Calculated properties

Crystal, Space group, System, Functional, Remark, Principal ¹¹B hyperfine value (smallest in size) [MHz], Principal ¹¹B hyperfine value (middle in size) [MHz], Principal ¹¹B hyperfine value (largest in size) [MHz], Core-polarization part of the isotropic ¹¹B hyperfine coupling [MHz]
h-BN, P63/mmc, "vacancy of B, at the measured lattice, charge -2, spin 1/2, about Cs symmetry, nucleus: B with 3 N at 1.39 to 1.47 Å, 1.39 Å from the atom with the most spin, mean of 2 alike", hybrid DFT (HSE06), in a test radical the isotropic part was over 25% off the all-electron value, -1.16, -9.36, -13.2, 1.69
alpha-quartz SiO2, P3221, "B on Si's site next to Ge on Si's site, charge 0, spin 1/2, about C1 symmetry, nucleus: B with 3 O at 1.37 Å, part of the defect, 2.31 Å from the atom with the most spin", hybrid DFT (HSE06), in a test radical the isotropic part was over 25% off the all-electron value, -1.71, -2.17, 2.54, 0.15